DFT results

CN (space group F-43m, cubic) by vdW-DF-cx → DOS near EF (about ±0.2 eV) 0.600 states/eV per atom, average vF 6.010 10⁵ m/s
MnMo7 (space group P4/mmm, tetragonal), (100) in-plane biaxial strain of +1.6% by PBEsol → DOS near EF (about ±0.2 eV) 0.853 states/eV per atom, spin polarization near the Fermi level 33.76 %, maximum site-projected spin moment 1.947 Bohr magnetons, ΔE vs. the undeformed cell 8.823 meV per atom, direction-averaged in-plane stress σip (positive for tension) 6.139 GPa
RhNi2Cu2Al5 (space group P4mm, tetragonal), +1% (001) biaxial strain, out-of-plane dimension fixed by OFR2 → DOS near EF (about ±0.2 eV) 0.364 states/eV per atom
PtS (platinous sulfide) (space group Fm-3m, cubic) by HSE06 → DOS near EF (about ±0.2 eV) 0.374 states/eV per atom, average vF 13.61 10⁵ m/s
PtPdIn4 (space group P4/mmm, tetragonal) by r²SCAN → DOS near EF (about ±0.2 eV) 0.379 states/eV per atom
PuIr3B2 (space group P6/mmm, hexagonal), +2.4% (0001) biaxial strain, out-of-plane dimension fixed by MGGAC → DOS near EF (about ±0.2 eV) 0.311 states/eV per atom, spin polarization near the Fermi level 58.34 %, maximum site-projected spin moment 5.308 Bohr magnetons
Y4Pt3Ga (space group Pmm2, orthorhombic), (001) in-plane biaxial strain of +2% by r²SCAN → DOS near EF (about ±0.2 eV) 0.613 states/eV per atom, ΔE vs. the undeformed cell 6.656 meV per atom, direction-averaged in-plane stress σip (positive for tension) 2.344 GPa
Ti2VSSe5 (space group P3m1) by LDA → DOS near EF (about ±0.2 eV) 0.409 states/eV per atom, spin polarization near the Fermi level 25.20 %, maximum site-projected spin moment 1.050 Bohr magnetons
Ti2VAu (space group P4_2/mmc, tetragonal) by PBEsol+SOC → DOS near EF (about ±0.2 eV) 0.835 states/eV per atom
AgIn6Sn (space group P4/mmm, tetragonal) by PBEsol → DOS near EF (about ±0.2 eV) 0.420 states/eV per atom
Zn2GaAl (space group Pmma) by LDA → DOS near EF (about ±0.2 eV) 0.299 states/eV per atom
PtNi7 (space group P-6m2, hexagonal), [11-20] axis strained uniaxially by +0.5% by HSE06 (remark: doubtful: the cell isn't fully relaxed) → DOS near EF (about ±0.2 eV) 0.276 states/eV per atom, spin polarization near the Fermi level -25.15 %, maximum site-projected spin moment 1.099 Bohr magnetons, ΔE vs. the undeformed cell -24.55 meV per atom, applied uniaxial stress (σ > 0 for tension) 0.847 GPa
V3Mo2Cr4 (space group P-3m1, trigonal), shear strain of +4.5% between the [1-100] and [11-20] directions by r²SCAN → DOS near EF (about ±0.2 eV) 0.552 states/eV per atom, ΔE vs. the undeformed cell 7.204 meV per atom, stress in shear 4.052 GPa
YPtMn (space group Pmma, orthorhombic) by WC (remark: not the ground state) → DOS near EF (about ±0.2 eV) 0.710 states/eV per atom, spin polarization near the Fermi level -32.17 %, maximum site-projected spin moment 1.714 Bohr magnetons
Ba2TiSnS6 (space group P4mm, tetragonal) by LDA (remark: doubtful: it relaxed to a cell whose proportions differ from the given one's by over 8%) → DOS near EF (about ±0.2 eV) 0.338 states/eV per atom
CaLaAlSn (space group Amm2, orthorhombic) by PBEsol → DOS near EF (about ±0.2 eV) 0.608 states/eV per atom, average vF 2.934 10⁵ m/s, Voigt–Reuss–Hill shear modulus 28.13 GPa, E_VRH 71.02 GPa, Poisson's ratio from the Hill-averaged bulk and shear moduli 0.263, aggregate compressional wave velocity VP 4.347 km/s
Hf3PbO (space group Cmcm, orthorhombic), (010) in-plane biaxial strain of -2% by PBEsol → DOS near EF (about ±0.2 eV) 0.515 states/eV per atom, direction-averaged in-plane stress σip (positive for tension) -2.067 GPa
BaBi2 (space group P2_1/m, monoclinic) by r²SCAN → DOS near EF (about ±0.2 eV) 0.155 states/eV per atom
CoNi4Al5 (space group P3m1), at 8 GPa by MS1 → DOS near EF (about ±0.2 eV) 0.525 states/eV per atom, spin polarization near the Fermi level -18.53 %, maximum site-projected spin moment 1.460 Bohr magnetons
BaAg2Ge3 (space group P6/mmm, hexagonal), in the BaAg2Sn3 lattice by r²SCAN → DOS near EF (about ±0.2 eV) 0.431 states/eV per atom
Pt2Cu3Al5 (space group P4/mmm, tetragonal), [110] axis strained uniaxially by +1.2% by r²SCAN → DOS near EF (about ±0.2 eV) 0.254 states/eV per atom, ΔE vs. the undeformed cell 0.541 meV per atom, applied uniaxial stress (σ > 0 for tension) 1.281 GPa
Sc2Ni4AlSi3 (space group P-4m2, tetragonal), in the Y2Ni4AlSi3 lattice by PBEsol → DOS near EF (about ±0.2 eV) 0.577 states/eV per atom
Ta8Ge (space group I4/mmm) by HSE06 → DOS near EF (about ±0.2 eV) 0.632 states/eV per atom
Y3CoAl3Si2 (space group P-62m, hexagonal), shear strain of +4.5% between the [0001] and [1-100] directions by r2SCAN+rVV10 → DOS near EF (about ±0.2 eV) 0.266 states/eV per atom, ΔE vs. the undeformed cell 12.78 meV per atom, stress in shear 4.874 GPa
Ge2HgS2Te (space group P-3m1, trigonal), under an applied pressure of 4.5 GPa by TM → DOS near EF (about ±0.2 eV) 0.178 states/eV per atom
NiAl2Cu5 (space group Pmmm, orthorhombic) by SG4 → DOS near EF (about ±0.2 eV) 0.381 states/eV per atom
WSnS4 (space group Cm) by HSE06 → DOS near EF (about ±0.2 eV) 0.207 states/eV per atom
FeMn3Ni3 (space group R3m), -0.8% uniaxial strain along [0001] by LDA → DOS near EF (about ±0.2 eV) 1.497 states/eV per atom
SnZn4O5 (space group Immm) by AM05 → DOS near EF (about ±0.2 eV) 0.045 states/eV per atom
TiV5Mo2 (space group I4/mmm, tetragonal) by LDA → DOS near EF (about ±0.2 eV) 1.593 states/eV per atom
Pt4BSi (space group C2/m, monoclinic) by r2SCAN+rVV10 → DOS near EF (about ±0.2 eV) 0.138 states/eV per atom
RhCu4Al5 (space group C2/m, monoclinic), (010) in-plane biaxial strain of +1.5% by PBEsol → DOS near EF (about ±0.2 eV) 0.284 states/eV per atom, ΔE vs. the undeformed cell 5.029 meV per atom, direction-averaged in-plane stress σip (positive for tension) 3.846 GPa